Computed values

Pd diffusion in bulk fcc Rh / RPBE (remark: the same calculation in r2SCAN missed its lab check) / ΔE_sub of Pd relative to the most stable Pd state there: 0.00 eV / energy of the Pd_Rh–V_Rh pair relative to the most stable Pd state there: 1.59 eV
boundary diffusion of Pd in fcc Ir along the Σ11 (113)[11̄0] symmetric tilt boundary / r2SCAN (remark: this method missed its lab check) / ΔE_sub of Pd relative to the most stable Pd state there: 0.00 eV / energy of the Pd_Ir–V_Ir pair relative to the most stable Pd state there: 1.26 eV